First-principles data

* H$_{2}$-adsorbed hydroxylated m-HfO$_{2}$ ($\bar{1}$11) surface, 2.3 bridging and 2.3 terminal OH groups/nm², molecular adsorbate, areal density 0.76 nm⁻²: r²SCAN+rVV10 d$_{min}$(H_ads-Hf_surf) 2.53 Å, largest Δr(H–H) upon adsorption 0.012 Å